compound; system; method; remark; result
lanthanum- and chlorine-doped TiO2 anatase (1 La in place of titanium and 1 Cl in place of oxygen in 16 formula units); lowest arrangement found, stress-free, space group P1, the ideal anatase cell's axes a ≤ b, single domain at 0 K and fixed strain; DFT (LDA); "the same calculation in r2SCAN+rVV10 missed its lab check; the cell is polar, so this may be a frozen ferroelectric's response"; "b-axis large-signal dielectric constant κ for a ±1 MV/cm field swing 39.4; b-axis polarisation at 1 MV/cm relative to zero field 3.40 μC/cm2; energy stored per unit volume in a 1 MV/cm field parallel to b 1.70 J/cm³"
Ruddlesden-Popper Sr5Ti4O13 with 2 La for Sr and 2 Na for Sr in 2 formula units; lowest arrangement found, stress-free, space group Cc, the ideal Ruddlesden-Popper cell's axes a ≤ b, single domain at 0 K and fixed strain; DFT-PBEsol; "the same calculation in r2SCAN+rVV10 missed its lab check; the cell is polar, so this may be a frozen ferroelectric's response; its symmetry isn't settled"; "b-axis large-signal dielectric constant κ for a ±1 MV/cm field swing 129; electric-field-induced polarisation at 1 MV/cm along the stiffer of +b and −b 9.99 μC/cm2; b-axis energy storage density (ESD) at 1 MV/cm in the stiffer sense 4.45 J/cm³; field-induced polarization at 1 MV/cm along b in the softer sense 12.75 μC/cm2; dielectric energy density at 1 MV/cm applied in the more easily polarised sense of the b axis 5.25 J/cm³"
NaCl-type MgO supercell (16 f.u.) with 1 B substituting for Mg and 1 N substituting for O; lowest arrangement found, stress-free, space group Cm, pseudocubic axes a ≤ b ≤ c, single domain at 0 K and fixed strain; r2SCAN+rVV10 with PBEsol's Born charges and ε∞; "not checked against measurements; r2SCAN+rVV10 misses the rise in permittivity seen in real (Be,Mg)O films"; "dielectric constant along c between fields of ±1 MV/cm 9.98; induced dipole moment per unit volume along c in a 1 MV/cm field 0.80 μC/cm2; energy storage density at 1 MV/cm along c 0.40 J/cm³"
BaTiO3 perovskite with 4 Ba→K and 4 Ti→Nb substitutions per 8 formula units; one quasi-random cell, stress-free, space group Cc, pseudocubic axes a ≤ b ≤ c, single domain at 0 K and fixed strain; DFT (LDA); "the same calculation in r2SCAN+rVV10 missed its lab check; the field probably drives it into or near another form; the cell is polar, so this may be a frozen ferroelectric's response"; "dielectric constant along c between fields of ±1 MV/cm 129; induced polarization P_ind at E = 1 MV/cm (along c, stiffer polarity) 6.59 μC/cm2; energy storage density at 1 MV/cm in the stiffer direction along the c axis 2.99 J/cm³; field-induced polarization at 1 MV/cm along c (softer field polarity) 16.02 μC/cm2; electrostatic energy density stored under a field of 1 MV/cm applied in the softer sense of the c axis 7.93 J/cm³"